r²SCAN gives Sr3LuIrO6 (R-3c) a distance between the nearest iridium and oxygen atoms of 2.09 Å, a distance between the nearest lutetium and oxygen atoms of 2.23 Å and a distance between the nearest strontium and oxygen atoms of 2.50 Å.

r²SCAN predicts that BaAuZn (Immm) has a Zn–Zn nearest-neighbor distance of 2.62 Å, a distance between the nearest gold and zinc atoms of 2.63 Å and a distance between the nearest barium and gold atoms of 3.48 Å.

r²SCAN gives monoclinic Zn2MnS3 (Cc) a distance between the nearest zinc and sulfur atoms of 2.34 Å and a distance between the nearest manganese and sulfur atoms of 2.39 Å.

r²SCAN predicts that monoclinic Y3Pd7P4 (C2/m) has a distance between the nearest palladium and phosphorus atoms of 2.43 Å and a distance between the nearest yttrium and phosphorus atoms of 2.93 Å.

r²SCAN predicts that monoclinic SrCeAlS4 (P21/m) has a distance between the nearest aluminum and sulfur atoms of 2.22 Å, a distance between the nearest cerium and sulfur atoms of 2.86 Å and a distance between the nearest strontium and sulfur atoms of 2.96 Å.

r²SCAN predicts that orthorhombic Sc2AlSi2 (Immm) has a Si–Si nearest-neighbor distance of 2.34 Å, a distance between the nearest aluminum and silicon atoms of 2.53 Å and a distance between the nearest scandium and silicon atoms of 2.84 Å.

r²SCAN gives rhombohedral Tb6TcO12 (R-3) a distance between the nearest technetium and oxygen atoms of 1.94 Å and a distance between the nearest terbium and oxygen atoms of 2.20 Å.

r²SCAN gives monoclinic PdAu3In2 (C2/m) a distance between the nearest palladium and indium atoms of 2.77 Å, a distance between the nearest gold and indium atoms of 2.79 Å and an Au–Au nearest-neighbor distance of 2.84 Å.

r2SCAN+U+rVV10 predicts that triclinic V3OF11 (P1) has a distance between the nearest vanadium and oxygen atoms of 1.57 Å and a distance between the nearest vanadium and fluorine atoms of 1.73 Å.

r2SCAN+rVV10 predicts that TlPbCuBr4 (P21/m) has a distance between the nearest copper and bromine atoms of 2.41 Å, a distance between the nearest lead and bromine atoms of 2.99 Å and a distance between the nearest thallium and bromine atoms of 3.21 Å.

r²SCAN gives orthorhombic Ba4GaGe3 (Pmm2) a distance between the nearest gallium and germanium atoms of 2.66 Å, a Ge–Ge nearest-neighbor distance of 2.66 Å, a distance between the nearest barium and germanium atoms of 3.44 Å and a distance between the nearest barium and gallium atoms of 3.47 Å.

r2SCAN+rVV10 gives Ba2LaTe3 (P-3m1) a distance between the nearest lanthanum and tellurium atoms of 3.29 Å and a distance between the nearest barium and tellurium atoms of 3.45 Å.

r²SCAN predicts that tetragonal NiCuAl2 (P4/mmm) has a distance between the nearest nickel and aluminum atoms of 2.48 Å and a distance between the nearest copper and aluminum atoms of 2.56 Å.

r²SCAN predicts that orthorhombic Fe5Ir (Cmmm) has a Fe–Fe nearest-neighbor distance of 2.45 Å and a distance between the nearest iron and iridium atoms of 2.53 Å.

r²SCAN gives tetragonal Pt4InP (P4/mmm) a distance between the nearest platinum and phosphorus atoms of 2.43 Å and a distance between the nearest platinum and indium atoms of 2.79 Å.

r²SCAN gives triclinic Hf2ON2 (P1) a distance between the nearest hafnium and nitrogen atoms of 2.06 Å and a distance between the nearest hafnium and oxygen atoms of 2.09 Å.

r2SCAN+rVV10 gives Te3Se (P4/mmm) a distance between the nearest tellurium and selenium atoms of 3.09 Å and a Te–Te nearest-neighbor distance of 3.09 Å.

r²SCAN predicts that monoclinic MoNiPd4 (P2/m) has a distance between the nearest molybdenum and palladium atoms of 2.60 Å and a distance between the nearest nickel and palladium atoms of 2.63 Å.

r²SCAN predicts that orthorhombic Ba2AgZn5 (Cmcm) has a Zn–Zn nearest-neighbor distance of 2.55 Å, a distance between the nearest silver and zinc atoms of 2.75 Å and a distance between the nearest barium and zinc atoms of 3.36 Å.

r²SCAN gives tetragonal IrCu2Zn (I-4m2) a Cu–Cu nearest-neighbor distance of 2.59 Å, a distance between the nearest iridium and copper atoms of 2.59 Å and a distance between the nearest iridium and zinc atoms of 2.59 Å.

r²SCAN gives Zn3(PO4)2·4H2O (P-1) a distance between the nearest hydrogen and oxygen atoms of 0.98 Å, a distance between the nearest phosphorus and oxygen atoms of 1.54 Å and a distance between the nearest zinc and oxygen atoms of 1.93 Å.

r²SCAN gives monoclinic GdP7 (P21/c) a P–P nearest-neighbor distance of 2.16 Å and a distance between the nearest gadolinium and phosphorus atoms of 2.97 Å.

r²SCAN predicts that NaAl(CO3)(OH)2 (Imma) has a distance between the nearest hydrogen and oxygen atoms of 0.98 Å, a distance between the nearest carbon and oxygen atoms of 1.26 Å, a distance between the nearest aluminum and oxygen atoms of 1.88 Å and a distance between the nearest sodium and oxygen atoms of 2.38 Å.

r²SCAN gives Ti8NiZn3 (P4/mmm) a distance between the nearest titanium and nickel atoms of 2.62 Å and a distance between the nearest titanium and zinc atoms of 2.75 Å.

r²SCAN predicts that orthorhombic Mo2Rh5Ir (Amm2) has a distance between the nearest molybdenum and rhodium atoms of 2.67 Å, a Rh–Rh nearest-neighbor distance of 2.68 Å and a distance between the nearest molybdenum and iridium atoms of 2.69 Å.

r²SCAN predicts that orthorhombic YMnGa4 (Cmcm) has a distance between the nearest manganese and gallium atoms of 2.49 Å, a Ga–Ga nearest-neighbor distance of 2.57 Å and a distance between the nearest yttrium and gallium atoms of 2.96 Å.

r2SCAN+rVV10 predicts that rhombohedral Rb3K3CaBr8 (R-3m) has a distance between the nearest calcium and bromine atoms of 2.92 Å, a distance between the nearest potassium and bromine atoms of 3.26 Å and a distance between the nearest rubidium and bromine atoms of 3.38 Å.

r2SCAN+rVV10 gives monoclinic Na2YScTe4 (P2/m) a distance between the nearest scandium and tellurium atoms of 2.96 Å, a distance between the nearest yttrium and tellurium atoms of 3.06 Å and a distance between the nearest sodium and tellurium atoms of 3.15 Å.

r2SCAN+rVV10 gives monoclinic PdHfTe2 (P21/c) a distance between the nearest palladium and tellurium atoms of 2.67 Å and a distance between the nearest palladium and hafnium atoms of 2.79 Å.

r2SCAN+U predicts that monoclinic Na3Ni2RuO6 (C2/m) has a distance between the nearest ruthenium and oxygen atoms of 1.97 Å, a distance between the nearest nickel and oxygen atoms of 2.09 Å and a distance between the nearest sodium and oxygen atoms of 2.32 Å.

r2SCAN+rVV10 gives monoclinic Pb3(XeF2)11(PF6)6 (C2/m) a distance between the nearest phosphorus and fluorine atoms of 1.59 Å, a distance between the nearest xenon and fluorine atoms of 2.01 Å and a distance between the nearest lead and fluorine atoms of 2.49 Å.

r²SCAN predicts that rhombohedral La2ZnRhO6 (R-3) has a distance between the nearest rhodium and oxygen atoms of 2.00 Å, a distance between the nearest zinc and oxygen atoms of 2.06 Å and a distance between the nearest lanthanum and oxygen atoms of 2.39 Å.